When tetragonal intermetallic LaGa3Al (I4mm, No. 107) is calculated with r2SCAN meta-GGA (remark: without LO-TO splitting), the highest-frequency Γ mode without LO–TO splitting is 326 cm^-1.
We ran r2SCAN meta-GGA on K2NaLiSSe (Pmm2) (-1% biaxial strain in the (100) plane) (remark: without LO-TO splitting) and found that its highest-frequency Γ mode without LO–TO splitting is 307 cm^-1.